First-principles data

hydroxylated α-cristobalite SiO₂(101) (single silanols, 4.9 OH/nm²), reaction In-O-H* + Zr(NMe2)4 → In-O-Zr(NMe2)3* + HNMe2 (next cycle's ligand exchange; following O-H* + InMe3 → O-InMe2* + CH4 and then O-InMe2* + H2O → O-InMe(OH)* + CH4 and then O-InMe(OH)* + H2O → O-In(OH)2* + CH4; the grafted In is bonded to one O and one OH of the surface), simulation cell of area 1.63 nm² / transition-state theory on HSE06-D3(BJ)//r²SCAN+rVV10 (remark: r2SCAN+rVV10 missed its lab check on barriers; a barrierless path may exist; a lower path may exist; the products lie above the transition state; the starting surface has a lower form) / log10 surface reaction rate constant (s⁻¹, from the adsorbed state, 100 °C): 7.0 / log10 surface reaction rate constant (s⁻¹, from the adsorbed state, 200 °C): 7.9 / log10 surface reaction rate constant (s⁻¹, from the adsorbed state, 300 °C): 8.6 / log10 surface reaction rate constant (s⁻¹, from the adsorbed state, 400 °C): 9.0
H-covered Ge(110), reaction H* + H* → H2(g) (recombinative desorption) at two top atoms that face each other across a trough (Ge-H and Ge-H), surface supercell of 1.36 nm² / transition-state theory on HSE06-D3(BJ)//r²SCAN+rVV10 (remark: r2SCAN+rVV10 missed its lab check on barriers) / log10[k(300 °C)/s⁻¹]: -0.9 / log10[k(400 °C)/s⁻¹]: 1.4 / log10[k(500 °C)/s⁻¹]: 3.2
β-Si₃N₄(0001) with surface group densities of 6.0 nm⁻² for NH₂ and 6.0 nm⁻² for NH, etch step (*N)2(*NH)SiF + HF(g) → (*N)2SiF2···*NH2 (HF adding across the Si-N back bond (to *NH); biaxially strained by -4%), in-plane cell area of 1.38 nm² / transition-state theory on HSE06-D3(BJ)//r²SCAN+rVV10 with a CCSD(T) cluster correction (remark: r2SCAN+rVV10 missed its lab check on barriers; a lower path may exist) / log10 of the elementary-step rate constant in s⁻¹ from the adsorbed state at T = 25 °C: -21.6 / log10 of the elementary-step rate constant in s⁻¹ from the adsorbed state at T = 250 °C: -7.0 / log10 of the elementary-step rate constant in s⁻¹ from the adsorbed state at T = 600 °C: 0.8